Calculated properties

crystal  symmetry  method  volume [Å³ per atom]
indium aluminum germanide (InAlGe₂)  P4/mmm, No. 123  optB88-vdW  21.6
intermetallic RuTi₂  I4/mmm, No. 139  HISS  15.0
Sn2SSe2Te  P3m1  rVV10  27.4
yttrium nickel zinc silicide (YNiZnSi₂)  I-4m2, No. 119  mBEEF  15.6